Computed values

Task: estimate the r2SCAN+rVV10 result for zinc blende Zn0.67Mg0.33O with Zr on 2.08% of the cation sites and compensating vacancies on 2.08% of the cation sites (stress-free, one quasi-random Zn30Mg16ZrO48 cell).
Answer: average effective coordination number of Zn 4.0, d_mean(Zn), bond length 1.970 Å, average effective coordination number of Mg 4.0, d_mean(Mg), bond length 1.956 Å, average effective coordination number of Zr 3.9 and d_mean(Zr), bond length 1.972 Å

Task: estimate the r2SCAN+rVV10 result for planar-constrained hexagonal h-ZnO doped with Sn on 4.17% of cation sites and charge-balanced by 4.17% cation vacancies (fully relaxed Zn44Sn2O48 supercell, one special quasi-random structure).
Answer: average effective coordination number of Zn 4.3, d_mean(Zn), bond length 2.015 Å, average effective coordination number of Sn 4.9, d_mean(Sn), bond length 2.012 Å, average effective coordination number of O 4.2 and d_mean(O), bond length 2.015 Å